Simulation summary

intermediate in the aqueous cleavage of the Ge-H bond of Ge(SiH3)F2-H (a cluster model of SiGe) by F⁻, 3 further explicit waters, etchant at 1 mol/L, associative path; at this point: adduct; B3LYP-D4/C-PCM; Ge-H distance (bond to the leaving group) 1.531 Å
[CoF$_{3}$(H$_{2}$O)$_{3}$] in aqueous solution, oct., spin mult. 1; ωB97M-V/SMD//B3LYP-D4 with no outer waters; lowest Wiberg bond order from Co to F 0.38; highest Wiberg bond order from Co to F 0.44; lowest Wiberg bond order from Co to water 0.28; highest Wiberg bond order from Co to water 0.33
4H-SiC (space group P6₃mc) in which Sb replaces 2.78% of the Si atoms (1.3×10²¹ cm⁻³), dopants: neutral and periodic, site: quasi-cubic, neighbors: 4 C, lattice: undoped r2SCAN, site symmetry: 3m, SOC: off; LAK on r2SCAN geometries (remark: the same calculation in HSE06 missed its lab check; another form is close in energy, and other methods may prefer it); calculated change in the band gap on doping (between the host-like band edges) -0.083 eV
gas-phase reaction ZnH2 + H2O → ZnH(OH) + H2; transition-state theory on CCSD(T)//PBE0-D3(BJ) (remark: not checked against measurements; the barrier from the reactants' complex may be much higher); log10 of the rate per molecule in s⁻¹ under 100 Pa of the co-reactant (200 °C) -3.2; log10 of the rate per molecule in s⁻¹ under 100 Pa of the co-reactant (300 °C) -1.8; log10 of the rate per molecule in s⁻¹ under 100 Pa of the co-reactant (400 °C) -0.9
rutile-structured TiO$_{2}$, (101) film strained 50% of the way to the lattice of SnO2, space group P1, the ideal rutile cell's axes; r2SCAN+rVV10 (remark: not checked against measurements; its symmetry isn't settled; undoped rutile TiO2 comes out much too soft); mean polar displacement of Ti along a 0.001 Å; mean polar displacement of Ti along b 0.000 Å; mean polar displacement of Ti along c 0.001 Å; ionic polarization from formal charges 0.3 μC/cm²
c-In$_{2}$O$_{3}$, C-for-O substitution (C$_{\mathrm{O}}$), 1E20 defects/cm3 of charge +4, C shifted off its lattice site (interstitial-like, adjacent vacancy), phonon scattering by carriers not included; r2SCAN + T-matrix and Boltzmann transport (remark: this method missed its lab check on dopants that give free carriers; the change in the bonds probably reaches beyond the atoms calculated; rough, as an atom is too loosely held to be harmonic); lattice thermal conductivity at 300 K (with only the defect's mass change) 13.4 W/(m K)
gas-phase reaction SnCl3(NEt2) → SnCl3(NHEt) + C2H4; transition-state theory on CCSD(T)//PBE0-D3(BJ) (remark: not checked against measurements); log10 of the high-pressure rate constant in s⁻¹ (200 °C) -16.9; log10 of the high-pressure rate constant in s⁻¹ (300 °C) -11.6; log10 of the high-pressure rate constant in s⁻¹ (400 °C) -7.8
zincblende Al$_{0.67}$Sc$_{0.33}$N containing compensating cation vacancies (2.08% of cation sites) and nitrogen vacancies (2.08% of nitrogen sites), fully relaxed, single Al$_{31}$Sc$_{16}$N$_{47}$ SQS; LDA (remark: not checked against measurements); energy relative to the wurtzite phase 133.7 meV per formula unit